DFT results

PET-OMAD-S (machine-learned potential) gives ordered TaW0.5Mo0.5 (F-43m) an average volume per atom of 16.4 Å³/atom.
r2SCAN gives AuNaF2 (P21/m) an average volume per atom of 13.9 Å³/atom.
LDA gives half-Heusler BiCoZr (+1% strain applied along the [110] axis) an average volume per atom of 19.0 Å³/atom.
TM gives NbAu3Te4 (P-43m) ((110) in-plane biaxial strain of -1%) an average volume per atom of 28.9 Å³/atom.
r2SCAN gives Zr2GeSiO8 (I-4) an average volume per atom of 10.2 Å³/atom.
r2SCAN gives ZrBi2BaO6 (R-3) (P = 4.5 GPa) an average volume per atom of 16.5 Å³/atom.
PBEsol+D3 gives BaAg2SnS2Te2 (C2) (remark: doubtful: it relaxed to a cell whose proportions differ from the given one's by over 8%) an average volume per atom of 26.1 Å³/atom.
r2SCAN predicts that Nb2BP (P63/mmc) has an average volume per atom of 14.2 Å³/atom.
r2SCAN+D4+SOC gives ordered Ba0.5Sr0.5CuP (P-3m1) an average volume per atom of 21.7 Å³/atom.
PET-OMAD-S (machine-learned potential) predicts that HfIn2Cl2Br4 (C2/m) has an average volume per atom of 29.6 Å³/atom.
HISS predicts that In3SeS (P2/m) has an average volume per atom of 25.9 Å³/atom.
r2SCAN+rVV10 predicts that WNbCrN3 (P3m1) (remark: not the ground state; doubtful) has an average volume per atom of 9.7 Å³/atom.